transition-state theory on rev-vdW-DF2//r²SCAN+rVV10 predicts that the reaction O-H* + Ru(EtCp)2 → O-Ru(EtCp)* + EtCpH (Ru(EtCp)2 = bis(ethylcyclopentadienyl)ruthenium) at a full inhibitor layer of benzotriazole (bound by benzotriazole + OH* → C6H4N3* + H2O; 2.1 per nm²), less one molecule per cell, on amorphous SiO2 with 4.1 OH per nm² (1.45 nm² cell, gas at 10 Pa) (remark: not checked against measurements; one patch of a glass that a learned potential made; the reference layer relaxed to a lower form; the slab has a lower form; with estimated vibrations) has an Arrhenius activation energy Ea with the adsorbed state as initial state, T = 250 °C of 1.51 eV, a common logarithm of the forward reaction rate coefficient (per second, from the adsorbed state) at 250 °C of -0.8, a log10 kr (reverse reaction, kr in s⁻¹) at 250 °C of 7.4, an Arrhenius activation energy for desorption of the gaseous product at 250 °C of 1.31 eV, a log10[k_des(product) (s⁻¹)] at 250 °C of 2.5 and a log10 of the forward rate per site in s⁻¹ at 250 °C, ignoring the reverse reaction of -8.3.
transition-state theory on optB88-vdW//r²SCAN+rVV10 gives the reaction [CH3O3S]* + Ru(tmm)(CO)3 → [CH3O3S]Ru(tmm)(CO)2* + CO (Ru(tmm)(CO)3 = tricarbonyl(trimethylenemethane)ruthenium) at a full inhibitor layer of methanesulfonic acid (bound by MeSO3H + NH2* → CH3SO3* + NH3; 3.4 per nm²) on a-Si₃N₄ with 4.3 NH₂/nm² and 4.3 NH/nm² (1.16 nm² slab cell, gas phase at 10 Pa) (remark: not checked against measurements; an unconfirmed saddle; its edge-sharing tetrahedra may be unusually reactive; one patch of a glass that a learned potential made; the slab has a lower form; with estimated vibrations) an Arrhenius activation energy Ea with the adsorbed state as initial state, T = 250 °C of 1.87 eV, a common logarithm of the forward reaction rate coefficient (per second, from the adsorbed state) at 250 °C of -4.5, a log10 kr (reverse reaction, kr in s⁻¹) at 250 °C of 9.8 and a log10 γ (γ = reaction probability per collision) at 250 °C of -15.4.
transition-state theory on r²SCAN+rVV10 gives the reaction C4H7O* + H2 → butanal + H* at a full inhibitor layer of butanal (bound by butanal → C4H7O* + ½ H2; 4.0 per nm²) on clean W(110) surface (1.48 nm² slab cell, gas phase at 10 Pa) (remark: this method missed its lab check on layers' densities and losses; a lower path may exist; the saddle may be that of another motion) an Arrhenius activation energy Ea with the adsorbed state as initial state, T = 250 °C of 1.14 eV, a log10 of the first-order pre-exponential factor for reaction of the adsorbed species in s⁻¹ at 250 °C of 11.1, a common logarithm of the forward reaction rate coefficient (per second, from the adsorbed state) at 250 °C of 0.1, a log10 kr (reverse reaction, kr in s⁻¹) at 250 °C of -6.3 and a log10 γ (γ = reaction probability per collision) at 250 °C of -13.3.
transition-state theory on HSE06-D3(BJ)//r²SCAN+rVV10 predicts that the reaction O-H* + MoO2Cl2 → O-MoO2Cl* + HCl at a full inhibitor layer of butylamine (bound by BuNH2 + OH* → C4H10N* + H2O; 3.6 per nm²), less one molecule per cell, on amorphous Al2O3 with 7.2 OH per nm² (1.11 nm² cell, gas at 10 Pa) (remark: not checked against measurements; an unconfirmed saddle; one patch of a glass that a learned potential made; the slab has a lower form; with estimated vibrations) has an Arrhenius activation energy Ea with the adsorbed state as initial state, T = 400 °C of 0.64 eV, a common logarithm of the forward reaction rate coefficient (per second, from the adsorbed state) at 400 °C of 8.4, a log10 kr (reverse reaction, kr in s⁻¹) at 400 °C of 8.4 and a log10 γ (γ = reaction probability per collision) at 400 °C of -0.1.
transition-state theory on r²SCAN+rVV10 gives the reaction O-H* + MoCl5 → O-MoCl4* + HCl at a full inhibitor layer of ethanol (bound by EtOH + OH* → C2H5O* + H2O; 5.9 per nm²) on amorphous HfO₂ surface with an OH density of 6.7 nm⁻² (1.19 nm² slab cell, gas phase at 10 Pa) (remark: not checked against measurements; from a constrained structure, not a true saddle; one patch of a glass that a learned potential made; with estimated vibrations) an Arrhenius activation energy Ea with the adsorbed state as initial state, T = 400 °C of 0.80 eV, a log10 of the first-order pre-exponential factor for reaction of the adsorbed species in s⁻¹ at 400 °C of 10.7, a common logarithm of the forward reaction rate coefficient (per second, from the adsorbed state) at 400 °C of 4.7 and a log10 γ (γ = reaction probability per collision) at 400 °C of -7.8.
transition-state theory on rev-vdW-DF2//r²SCAN+rVV10 gives the reaction O-H* + Ti(NMe2)4 → O-Ti(NMe2)3* + HNMe2 (Ti(NMe2)4 = tetrakis(dimethylamido)titanium) on Cu₂O(100) with 5.6 bridging OH/nm² (model of native copper oxide) (1.43 nm² slab cell, gas phase at 10 Pa) (remark: this method missed its lab check on sticking probabilities) an Arrhenius activation energy Ea with the adsorbed state as initial state, T = 250 °C of 0.18 eV, a common logarithm of the forward reaction rate coefficient (per second, from the adsorbed state) at 250 °C of 8.9, a log10 kr (reverse reaction, kr in s⁻¹) at 250 °C of 7.9 and a log10 γ (γ = reaction probability per collision) at 250 °C of -2.1.
transition-state theory on HSE06-D3(BJ)//r²SCAN+rVV10 predicts that the reaction O-H* + MoO2Cl2 → O-MoO2Cl* + HCl at a full inhibitor layer of acetic acid (bound by AcOH + OH* → C2H3O2* + H2O; 4.1 per nm²), less one molecule per cell, on amorphous TiO₂ surface with an OH density of 4.1 nm⁻² (1.46 nm² slab cell, gas phase at 10 Pa) (remark: not checked against measurements; one patch of a glass that a learned potential made; with estimated vibrations) has an Arrhenius activation energy Ea with the adsorbed state as initial state, T = 400 °C of 0.79 eV, a common logarithm of the forward reaction rate coefficient (per second, from the adsorbed state) at 400 °C of 7.3, a log10 kr (reverse reaction, kr in s⁻¹) at 400 °C of 9.0 and a log10 γ (γ = reaction probability per collision) at 400 °C of -1.8.
transition-state theory on r²SCAN+rVV10 gives the reaction [C5H6O2]H* + TiCl4 → [C5H6O2]TiCl3* + HCl at a full inhibitor layer of acetylacetone (enol) (bound by Hacac → C5H7O2* + ½ H2; 2.5 per nm²) on clean Ru(0001) surface (1.57 nm² slab cell, gas phase at 10 Pa) (remark: not checked against measurements; from a constrained structure, not a true saddle; the top may be a constrained point on the way into the layer; with estimated vibrations) an Arrhenius activation energy Ea with the adsorbed state as initial state, T = 250 °C of 0.30 eV, a log10 of the first-order pre-exponential factor for reaction of the adsorbed species in s⁻¹ at 250 °C of 13.0, a common logarithm of the forward reaction rate coefficient (per second, from the adsorbed state) at 250 °C of 10.1 and a log10 γ (γ = reaction probability per collision) at 250 °C of -2.0.